Calculated properties

Crystal  Space group  System  Functional  V/N [Å³ per atom]
Mn$_{13}$Fe$_3$  Amm2  -2.4% biaxial strain parallel to (100)  SevenNet-0 (machine-learned potential)  10.6
IrCoNi2Si8  R-3m  at 6 GPa  HSE03  12.9
Ti$_3$Co$_2$Cu$_2$  I4/mmm  under 3 GPa pressure  SevenNet-l3i5 (machine-learned potential)  13.1
CSe$_2$ (carbon diselenide)  P4$_2$/mnm  P41212 before optimization  HSE06+D3  35.4